{"compound": "substitutional defect Cu_Mo in an unsupported 2H-MoS₂ sheet one monolayer thick", "method": "rev-vdW-DF2", "remark": "a lower bound, as the guest's own compounds aren't counted; not checked against measurements", "formation energy of the neutral defect under Mo-rich conditions, with μ_Cu referenced to fcc Cu [eV]": 6.11, "formation energy of the neutral defect under S-rich conditions, with μ_Cu referenced to fcc Cu [eV]": 3.44}